Simulation summary

8-formula-unit SrTiO<sub>3</sub> perovskite supercell with 6 Nd substituted for Sr and 6 Al for Ti, one quasi-random cell, stress-free, space group Amm2, pseudocubic axes a ≤ b ≤ c, single domain at 0 K and fixed strain by DFT-PBEsol (remark: not checked against measurements; omits the quantum motion that keeps real SrTiO3 non-polar) => relative permittivity ε<sub>r</sub> in the a direction from the D–E chord between ±1 MV/cm 33.0, dielectric polarisation induced along a by a 1 MV cm⁻¹ field 2.83 μC cm⁻², W<sub>st</sub> (1 MV/cm, E ∥ a) 1.41 J/cm³
zinc-blende GaP (F-43m), interstitial H, net spin 0 μB at charge +1 and 1 μB at charge 0, in a metastable form at charge +1 by DFT-r2SCAN (remark: one charge is never the lowest (negative U); such energies were too low in their lab check) => vertical photoluminescence energy for electron capture at charge +1 0.63 eV, vertical optical transition energy for electron ionization at q = 0 1.33 eV, E<sub>em</sub> for hole capture at q = 0 (vertical, if radiative) 0.52 eV, vertical optical transition energy for hole ionization at q = +1 1.22 eV
α-Ga2O3 (R-3c), interstitial Al, charge +3, no free-carrier scattering, 1e20 defects/cm³, averaged over directions by r²SCAN + T-matrix and Boltzmann transport (remark: this method missed its lab check on dopants that give free carriers; the defect's scattering is probably a little low) => lattice thermal conductivity reduction at 300 K 26 %, additional thermal resistivity at 300 K 21 m K/kW
Ni<sub>2</sub>Al<sub>3</sub> (P-3m1, #164), Hf diffusion by exchange with a vacancy, on Al's site, paired with a vacancy of Al by PBEsol on r²SCAN geometries (remark: the same calculation in r2SCAN missed its lab check; an upper bound) => activation energy of diffusion at a fixed vacancy concentration 0.41 eV
Ga3AlP4 (P-43m), Ta on Al's site, an ordered alloy by DD-RSH-CAM => d<sub>NN</sub>(Ta–P) at q = +2 2.40 angstrom, distance of the Ta atom from the lattice site, charge +2 0.02 angstrom, d<sub>NN</sub>(Ta–P) at q = 0 2.43 angstrom, distance of the Ta atom from the lattice site, charge 0 0.01 angstrom, d<sub>NN</sub>(Ta–P) at q = -1 2.43 angstrom, distance of the Ta atom from the lattice site, charge -1 0.10 angstrom
amorphous indium-gallium oxide (3:1 In:Ga), O atom (of those within 4 Å) whose 1s level changes most at an O vacancy (charge +2) by HSE06 on r²SCAN geometries (remark: such values missed their lab check; a learned potential made the glass; some sites aren't minima in HSE06; some sites include a lasting rearrangement of the glass) => magnitude of the ¹⁷O quadrupole coupling constant C_Q (e²qQ/h), mean of 6 sites bonded to 3 In 5.08 MHz, mean abs(C_Q) of ¹⁷O bonded to 3 In and 1 Ga (6 sites) 2.68 MHz, magnitude of the ¹⁷O quadrupole coupling constant C_Q (e²qQ/h), mean of 8 sites bonded to 4 In 2.85 MHz
the gas-phase dissociation ScCp2(SH) → ScCp2 + SH by ωB97M-V//ωB97X-D3(BJ) (remark: not checked against measurements) => dissociation energy at 0 K 3.78 eV
monoclinic ZrO2 (P21/c), N on O's site next to Nb on Zr's site, charge -1, spin 1/2, on the O site with 4 Zr at a mean 2.21 Å, about C1 symmetry, nucleus: N with 1 Nb at 2.04 Å and 3 Zr at 2.14 to 2.21 Å, part of the defect, 2.04 Å from the atom with the most spin by DD-PBE0 on HSE06 geometries => ¹⁴N isotropic hyperfine coupling constant -2.49 MHz, axial part b of the ¹⁴N hyperfine interaction (A∥ = a<sub>iso</sub> + 2b) 0.70 MHz, quadrupolar coupling constant C<sub>Q</sub> for nitrogen-14 -0.74 MHz, net unpaired spin inside the atomic Voronoi polyhedron 0.009 electrons
zincite (zinc oxide), Na–Cu defect pair (Na<sub>Zn</sub>–Cu<sub>Zn</sub>), charge 0, spin 1, about Cs symmetry, nucleus: Zn with 4 O at 1.95 to 2.03 Å, 3.22 Å from the atom with the most spin, mean of 2 alike by r²SCAN on HSE06 geometries (remark: the isotropic part lacks core polarization) => isotropic part of the zinc-67 hyperfine coupling -3.35 MHz, axial component (A∥ − A<sub>iso</sub>)/2 of the ⁶⁷Zn hyperfine tensor 0.47 MHz
amorphous indium-gallium oxide (1:1 In:Ga), In atom (neighbours O at 2.06, 2.08, 2.09, 2.13 and 2.18 Å; nearest metal Ga at 3.00 Å; 5.25 Å from the defect) at an O vacancy holding one H (charge 0; as H on metal; the missing O was bonded to 1 In and 2 Ga; nearest metals Ga at 1.8 Å, In at 2.1 Å, Ga at 2.8 Å, In at 3.5 Å and Ga at 3.7 Å) by HSE06 on r²SCAN geometries (remark: a learned potential made the glass; it may ionize in a larger cell; this form is never the stable one in HSE06) => s-projected atomic spin population (PAW sphere) 0.003 electrons, p-orbital spin population in the atom's PAW sphere 0.001 electrons, d contribution to the atomic spin moment inside the PAW sphere 0.001 electrons
amorphous In-Ga-Zn-O (In:Ga:Zn = 1:3:2), O atom (bonded to 2 Ga and 2 Zn; 2.78 Å from the defect) at interstitial H (charge +1; as a hydroxyl; nearest metals Zn at 2.3 Å, Ga at 2.3 Å, Zn at 2.8 Å, Ga at 2.9 Å and Ga at 3.0 Å) by HSE06 on r²SCAN geometries (remark: such values missed their lab check; a learned potential made the glass; includes a lasting rearrangement of the glass) => ¹⁷O quadrupolar coupling constant C_Q -2.13 MHz
gaseous Cu(OiPr), name: isopropoxocopper by binary-encounter-Bethe (BEB) theory on G0W0 levels//ωB97X-D3(BJ) (remark: not checked against measurements) => total electron-impact ionization cross section at 70 eV 14.6 Å², total electron-impact ionization cross section at 100 eV 14.7 Å², total electron-impact ionization cross section at 200 eV 12.7 Å², total electron-impact ionization cross section at 500 eV 8.17 Å², total electron-impact ionization cross section at 1000 eV 5.18 Å²
Al-site Hf near the a-HfO<sub>2</sub>/a-Al<sub>2</sub>O<sub>3</sub> interface, 2.1 Å into the amorphous Al2O3 from interface 1, at a site bonded to 5 O by DFT-HSE06 (remark: one site in one model) => total spin magnetic moment (q = +1) 0.00 μB, d(Hf–O), shortest bond of the Hf atom, q = +1 1.970 angstrom, IAO-based partial atomic charge on Hf at total charge +1 1.66 e
zinc-blende silicon carbide, substitutional I impurity at the C site, charge +3 by PBEsol (partly with r²SCAN force constants) + T-matrix (remark: not checked against measurements; the defect's scattering is probably a little low; a charged defect's resonance can depend on the cell's size; from a small supercell, whose images affect the defect strongly) => lowest resonance frequency of phonon scattering from scattering phase shifts, sharp and broad resonances alike 3.7 THz
cubic BN (F-43m) doped with Be on 6.25% of the B sites (5.3×10²¹ cm⁻³), periodic array of neutral dopants, at the undoped r2SCAN lattice, no spin-orbit coupling by DFT-r2SCAN (remark: not checked against measurements) => Fermi energy below the valence band edge for jellium doping of the pure host to the same hole density 0.501 eV
the aqueous cleavage of the Si-Ge bond of SiHF2-GeH3 (a cluster model of SiGe) by HF2⁻, 3 further explicit waters, etchant at 1 mol/L, associative path by ωB97M-V/SMD//B3LYP-D4 (remark: this method missed its lab check) => ΔG of TS1 for Si-F bond formation at 25 °C with respect to the separate reactants 18.0 kJ/mol
Si–O bond cleavage in Si(OSiH<sub>3</sub>)(OH)<sub>2</sub>-OSiH<sub>3</sub> (a cluster model of SiO<sub>2</sub>) by H<sub>3</sub>PO<sub>4</sub> in aqueous solution, 2 further explicit waters, etchant at 1 mol/L, associative path by LC-ωPBE-D3(BJ)/SMD//B3LYP-D4 (remark: this method missed its lab check) => reactant-complex free energy at 25 °C, referenced to the free reactants 18.2 kJ/mol, ΔG of TS1 for Si-O bond formation at 25 °C with respect to the separate reactants 44.5 kJ/mol, ΔG of the first intermediate (adduct) vs. separated reactants at 25 °C 37.6 kJ/mol, ΔG of TS2 vs. separated reactants (H transfer, 25 °C) 62.6 kJ/mol, G(INT2, adduct) − G(separated reactants) at 25 °C 56.3 kJ/mol, free energy of the product complex with respect to the isolated reactants at 25 °C 19.2 kJ/mol
bixbyite yttrium oxide, Hf–Ca defect pair (Hf<sub>Y</sub>–Ca<sub>Y</sub>), charge -1, spin 1/2, on the Y site with 6 O at a mean 2.28 Å and the Y site with 6 O at a mean 2.28 Å, about C1 symmetry, nucleus: Y with 6 O at 2.24 to 2.39 Å, 3.8 Å from the atom with the most spin by DFT-HSE06 (remark: hardly checked against measurements for such a metal; the orbital term is left out, and may be large; the isotropic part lacks core polarization) => yttrium-89 principal hyperfine coupling closest to zero -18.6 MHz, intermediate-magnitude principal component of A(⁸⁹Y) -19.6 MHz, ⁸⁹Y principal hyperfine coupling constant (largest in magnitude) -27.0 MHz
rutile germanium dioxide, substitutional Nb impurity at the Ge site, in its lowest form at each charge by DFT-r2SCAN (remark: not checked against measurements) => P<sub>min</sub> (q = +1, E<sub>F</sub> at VBM), lowest principal value of the elastic dipole tensor P<sub>ij</sub> (P > 0 for expansion) 10.0 eV, intermediate principal value of the elastic dipole tensor (positive = expansive) for charge state +1, Fermi level at the VBM 11.2 eV, maximum principal elastic dipole, charge +1, E<sub>F</sub> − E<sub>VBM</sub> = 0 (positive for expansion) 14.9 eV
baddeleyite-type hafnium oxide, Cu–S defect pair (Cu<sub>i</sub>–S<sub>O</sub>), charge -1, on the O site with 3 Hf at 2.04 to 2.14 Å, atom: Cu with 3 O at 1.97 to 2.42 Å, 1 S at 2.49 Å and 5 Hf at 2.63 to 2.84 Å, part of the defect by DFT-r2SCAN => ground-state partial charge on copper from Bader analysis -0.09 e
zinc-blende gallium arsenide (F-43m, #216), vacancy–Si defect pair (V<sub>As</sub>–Si<sub>As</sub>), net spin 1 μB at charge -1 and 0 μB at charge -2, in a metastable form at charge -1 by DFT-r2SCAN (remark: one charge is never the lowest (negative U); the pair isn't bound at some charges; one vibration describes it poorly; such values missed their lab check) => HR factor, q = -1, starting at the q = -2 geometry 52, ħΩ (charge -1, -1/-2 configuration coordinate) 9 meV, HR factor, q = -2, starting at the q = -1 geometry 44, ħΩ (charge -2, -1/-2 configuration coordinate) 11 meV
the reaction Si2Cl6* → SiCl2SiCl3* + Cl* on Co/Si-terminated CoSi(100) precovered with 6.8 Cl per nm², 1.17 nm² cell by optB88-vdW//rev-vdW-DF2 (remark: the same calculation in rev-vdW-DF2 missed its lab check on clean surfaces' barriers; it binds differently on the clean surface) => coverage-induced shift of the transition-state energy from its clean-surface value, both relative to the gas phase 3.43 eV
Si dangling bond (backed by three C) with B in place of the Si near the interface of SiO2 on the polar faces of 4H-SiC (model 3), 0.7 Å into the 4H-SiC from interface 1, the Si face, (0001), of 4H-SiC against SiO2 by DFT-r2SCAN (remark: one site in one model; not checked against measurements) => passivation reaction energy (negative if exothermic) exchanging atoms with α-rhombohedral B and Si (Fermi level at mid-gap of 4H-SiC) -0.34 eV
HCOOH adsorbate on Ir(111) precovered with ethylcyclopentadienyl at an areal density of 1.2 nm⁻², 1.61 nm² cell by optB88-vdW//rev-vdW-DF2 (remark: the same calculation in rev-vdW-DF2 missed its lab check on clean surfaces; the clean surface's cell may differ in width) => change in adsorption energy relative to the clean surface (positive = weaker binding) 0.07 eV